DFT results

- amorphous HfO2 with 6.7 OH per nm², tris(methylcyclopentadienyl)yttrium adsorbed on a full inhibitor layer of (dimethylamino)trimethylsilane (bound by SiMe3(NMe2) + H* → SiC3H9* + C2H7N; 2.5 per nm²), 1.19 nm² cell: r2SCAN+rVV10 (remark: not checked against measurements; one patch of a glass that a learned potential made) molecular adsorption energy (negative if bound) -0.89 eV
- amorphous SiO2 after drying, with exposed, strained Si and a free OH coverage of 1.4 per nm², reaction O-H* + Hf(NMe2)4 → O-Hf(NMe2)3* + HNMe2 (Hf(NMe2)4 = tetrakis(dimethylamido)hafnium) at a full inhibitor layer of aniline (bound by aniline → C6H6N* + H*; 1.4 per nm²), 1.45 nm² surface unit cell: HSE06-D3(BJ)//r2SCAN+rVV10 (remark: not checked against measurements; one patch of a glass that a learned potential made; the slab has a lower form) reaction energy (from the separated reactants to the adsorbed products) -1.73 eV, reaction energy (from the separated reactants to the separated products) -1.65 eV
- bare TiN(100), MoCl5 adsorbed on a full inhibitor layer of 1,2-ethanedithiol (bound by ethanedithiol → C2H5S2* + ½ H2; 3.4 per nm²), 1.78 nm² cell: r2SCAN+rVV10 (remark: not checked against measurements; it binds more strongly between the inhibitors; its electronic state is in doubt; the adsorbed precursor is ionized, so this holds only at about one per cell; the reference layer relaxed to a lower form) molecular adsorption energy (negative if bound) -1.98 eV
- Ge(100)-(2×1), with one H on each dimer atom, reaction Ge-H* + SiCl4 → Ge-SiCl3* + HCl, 1.28 nm² cell: r2SCAN+rVV10 (remark: not checked against measurements) reaction energy (from the separated reactants to the adsorbed products) 0.11 eV, reaction energy (from the separated reactants to the separated products) 0.29 eV, desorption energy of the gaseous product 0.18 eV
- a-Si3N4 with an areal density of 4.3 per nm² for NH2 and 4.3 per nm² for NH, reaction [C8H17O3P]H* + HfCl4 → [C8H17O3P]HfCl3* + HCl at a full inhibitor layer of octylphosphonic acid (bound by OctPO3H2 + NH2* → PC8H18O3* + NH3; 4.3 per nm²), 1.16 nm² surface unit cell: ωB97M-V//r2SCAN+rVV10 (remark: not checked against measurements; a chelated product may be lower; its edge-sharing tetrahedra may be unusually reactive; one patch of a glass that a learned potential made; the slab has a lower form) reaction energy (from the separated reactants to the separated products) 0.16 eV
- bare Cu(111), H2 adsorbed on a full inhibitor layer of thiophene (bound by thiophene → C4H3S* + ½ H2; 4.7 per nm²), 1.48 nm² cell, gas at 10 Pa: transition-state theory on rev-vdW-DF2//r2SCAN+rVV10 (remark: r2SCAN+rVV10 missed its lab check on layers' densities and losses) log10 of the equilibrium fractional coverage by the intact molecule, ignoring reactions (250 °C) -7.4
- bare ruthenium(0001), HfCl4 adsorbed on a full inhibitor layer of butyl(dimethylamino)dimethylsilane (bound by SiMe2(nBu)(NMe2) → SiC8H20N* + ½ H2; 1.9 per nm²), less one molecule per cell,, 1.57 nm² surface unit cell: optB88-vdW//r2SCAN+rVV10 (remark: not checked against measurements) molecular adsorption energy (negative if bound) -2.92 eV
- bare platinum(111), reaction MoO2(acac)2 → C10H13MoO6* + H* (by C-H scission; MoO2(acac)2 = bis(acetylacetonato)dioxomolybdenum), 1.67 nm² surface unit cell: optB88-vdW//r2SCAN+rVV10 (remark: not checked against measurements; its electronic state is in doubt) reaction energy (from the separated reactants to the adsorbed products) -2.04 eV
- Si0.5Ge0.5(100)-(2×1), with one H on each dimer atom, reaction GeCl4 → GeCl3* + Cl* (opening one of the surface's Si-Ge bonds), 1.22 nm² cell: HSE06-D3(BJ)//r2SCAN+rVV10 (remark: not checked against measurements; one random arrangement of the alloy; other bonds change too) reaction energy (from the separated reactants to the adsorbed products) 0.13 eV
- hydroxylated hexagonal La2O3(0001), with 10.0 OH per nm², reaction MoO2Cl2 → MoO2Cl* + Cl*, 1.20 nm² cell, gas at 10 Pa: transition-state theory on HSE06-D3(BJ)//r2SCAN+rVV10 (remark: r2SCAN+rVV10 missed its lab check on sticking probabilities; a higher saddle may lie on the way; an unconfirmed saddle; includes a surface proton's move; other bonds change too; the product can fall back, so it assumes a further step that takes 1 s; the product is barely a minimum; the slab has a lower form; the surface has many forms, and lower ones may exist; with estimated vibrations) log10 of the net rate per site in s⁻¹, ignoring competing reactions (150 °C) 0.0, log10 of the net rate per site in s⁻¹, ignoring competing reactions (250 °C) 0.0, log10 of the net rate per site in s⁻¹, ignoring competing reactions (350 °C) 0.1, log10 of the net rate per site in s⁻¹, ignoring competing reactions (450 °C) 0.1
- bare W(110), MoCl5 adsorbed on a full inhibitor layer of phenylphosphonic acid (bound by PhPO3H2 → PC6H6O3* + ½ H2; 2.0 per nm²), 1.48 nm² cell: transition-state theory on rev-vdW-DF2//r2SCAN+rVV10 (remark: not checked against measurements; the adsorbed precursor is ionized, so this holds only at about one per cell; with estimated vibrations) Arrhenius activation energy of molecular desorption (400 °C) 2.10 eV, log10 of the rate constant of molecular desorption in s⁻¹ (250 °C) -3.4, log10 of the rate constant of molecular desorption in s⁻¹ (400 °C) 1.2, log10 of the rate constant of molecular desorption in s⁻¹ (550 °C) 4.0
- hydroxylated wurtzite ZnO(0001), with 5.6 bridging OH per nm², reaction Hf(NMe2)4 → Hf(NMe2)3* + NMe2* (Hf(NMe2)4 = tetrakis(dimethylamido)hafnium) at a full inhibitor layer of (dimethylamino)trimethylsilane (bound by SiMe3(NMe2) + H* → SiC3H9* + C2H7N; 2.8 per nm²), 1.44 nm² cell, gas at 10 Pa: transition-state theory on optB88-vdW//r2SCAN+rVV10 (remark: not checked against measurements; an unconfirmed saddle; the polar slab has an unscreened field; with estimated vibrations) Arrhenius activation energy of the reaction from the adsorbed state (250 °C) 2.53 eV, log10 of the rate constant of the reaction from the adsorbed state in s⁻¹ (250 °C) -16.7, log10 of the forward rate per site in s⁻¹, ignoring the reverse reaction (250 °C) -25.5